First-principles data

Calculations on manganese monosilicide [P6₃/mmc, no. 194] (input structure: wurtzite (B4)) with LDA (remark: doubtful: it includes the strain energy of another functional's geometry) yield a relative energy E_rel (reference: P213 structure) of 911.4 meV/atom.
Calculations on silicon dioxide [P6₂22, no. 180] with r2SCAN (remark: doubtful: it includes the strain energy of another functional's geometry) yield a relative energy E_rel (reference: P213 structure) of -1.23 meV/atom.